Simulation summary

DFT-r2SCAN run on threefold-coordinated C atom (Si_3≡C•) near the interface of SiO₂ on polar 4H-SiC faces, 0.8 Å into the 4H-SiC from interface 2, the C face, (000-1), of 4H-SiC against SiO2, total charge +1, reaction: among the atoms of C-H + H in a bond of the channel, a step that breaks C-H and Si-H and forms C-H and C-Si (remark: one path at one site in one model; the products have a lower arrangement; the same calculation in HSE06 missed its lab check) finished: final state energy measured from neutral dangling bond, gas H₂ and a valence-edge hole in 4H-SiC = -1.44 eV